Calculated properties

When Au4AgLa (space group F-43m, No. 216) is calculated with DFT (r2SCAN), the theoretical bandgap energy is 0.00 eV.